{"formula": "GaAlSTe2", "sg": "Cc", "xc": "PET-OMAD-S (machine-learned potential)", "incompressibility [GPa]": 24}
{"formula": "Mg2AgInS4", "sg": "I-42m", "xc": "PET-OMat-S (machine-learned potential)", "incompressibility [GPa]": 53}